otherwise H-terminated Si(001)-2×1, band of the rock of SiH2 bonded to Cl and Ge (one mode per cell) at the reacting site after the step SiH2Cl2(g) → SiH2Cl* + Cl* (at the two atoms of one dimer (bare Si and bare Ge)), 2.4 nm² surface cell | PBEsol (remark: not checked against measurements; the product may have lower forms; rough, from few k-points) | infrared intensity (per cell, summed over both in-plane directions): 4.8 km/mol